the product complex of the gas-phase ligand exchange Rh(acac)(cod) + AlCl3 → Rh(cod)Cl + Al(acac)Cl2 (singlet; acac: acetylacetonate, cod: 1,5-cyclooctadiene) was studied in r2SCAN-D4//ωB97X-D3(BJ) (remark: not checked against measurements), where its ΔH(298 K) relative to separated reactants equals -189.6 kJ/mol.